First-principles data

We ran r2SCAN on CdRbAsF6 (P312) (remark: doubtful) and found that its harmonic mean of the directional hole effective masses is 6.359 m_0.
When Sc2In2Se5S (Cm) is calculated with r2SCAN+D3(BJ), the harmonic mean of the directional hole effective masses is 0.451 m_0, the G_Hill is 17.58 GPa, the Hill Young's modulus EH is 45.35 GPa and the Poisson's ratio (Voigt–Reuss–Hill average) is 0.290.
When Ga2LiNaTe4 (I-4) is calculated with r2SCAN+D3(BJ), the harmonic mean of the directional hole effective masses is 0.434 m_0.
We ran PBEsol on AlGa3In2N6 (P3m1) and found that its harmonic mean of the directional hole effective masses is 0.470 m_0, its G_Hill is 82.22 GPa, its Hill Young's modulus EH is 211.8 GPa, its elastic tensor component C11 is 279.6 GPa and its elastic tensor component C12 is 111.6 GPa.
We ran rSCAN on RbCsSc2Te4 (P-6m2) and found that its harmonic mean of the directional hole effective masses is 0.371 m_0.
We ran TPSS on Zn4MgSeTe4 (Imm2) and found that its harmonic mean of the directional hole effective masses is 0.271 m_0.
When LiNa3Rb2H6 (C2) is calculated with PBEsol, the harmonic mean of the directional hole effective masses is 1.260 m_0, the G_Hill is 12.96 GPa, the Hill Young's modulus EH is 31.49 GPa, the highest zone-center phonon frequency of the computed cell is 990.7 cm-1, the Poisson's ratio (Voigt–Reuss–Hill average) is 0.214 and the polycrystalline longitudinal elastic wave velocity vl is 4.134 km/s.
We ran r2SCAN on Ag4Ca2Ba2As3P (Cm) and found that its harmonic mean of the directional hole effective masses is 0.075 m_0, its highest zone-center phonon frequency of the computed cell is 254.7 cm-1 and its energy of mixing ΔE_mix (reference states: BaCaAg2As2 and BaCaAg2P2, both in space group P-3m1) is 2.001 meV/atom.
We ran PBEsol on In2HgCaF10 (P-1) (remark: doubtful) and found that its harmonic mean of the directional hole effective masses is 4.457 m_0.
We ran r2SCAN+rVV10 on Ga2In2Se3Te (Cm) and found that its harmonic mean of the directional hole effective masses is 0.236 m_0.
We ran HISS on KNa2BiBr6 (R3) (remark: doubtful) and found that its harmonic mean of the directional hole effective masses is 4.449 m_0.
When Ta2YLuO8 (P2) is calculated with PBEsol, the harmonic mean of the directional hole effective masses is 1.872 m_0, the G_Hill is 72.78 GPa, the Hill Young's modulus EH is 188.6 GPa, the Poisson's ratio (Voigt–Reuss–Hill average) is 0.295 and the polycrystalline longitudinal elastic wave velocity vl is 5.350 km/s.
When Al3As2Sb (I-4m2) is calculated with TASK, the harmonic mean of the directional hole effective masses is 0.278 m_0.
We ran TASK on InCd2AgS4 (I-42m) and found that its harmonic mean of the directional hole effective masses is 0.581 m_0.
When TaBiO5 (P4/n) is calculated with vdW-DF3-opt2, the harmonic mean of the directional hole effective masses is 1.859 m_0.
We ran r2SCAN on Rb2AsBr5 (I4mm) and found that its harmonic mean of the directional hole effective masses is 2.607 m_0 and its highest zone-center phonon frequency of the computed cell is 280.0 cm-1.